First-principles data

formula & symmetry & method & result \\
\hline
MnSiP2 & I-42d & r2SCAN+rVV10 & hole effective mass in the heaviest direction 1.47 m_e; separation ΔE between the top valence band and the next lower band at the hole band edge 0.61 eV; smallest splitting between the lowest and next conduction bands near the conduction band minimum 0.14 eV; smallest separation ΔE$_{min}$ to the next band for near-edge hole states 0.29 eV; energy separation between the CBM and the opposite-spin conduction band edge 0.00 eV; abs(E$_v$↑ − E$_v$↓) 0.00 eV \\
rhombohedral AlInO$_3$ & #148 & r2SCAN meta-GGA & hole effective mass in the heaviest direction 3.53 m_e; separation ΔE between the top valence band and the next lower band at the hole band edge 0.21 eV; smallest splitting between the lowest and next conduction bands near the conduction band minimum 3.16 eV; smallest separation ΔE$_{min}$ to the next band for near-edge hole states 0.01 eV \\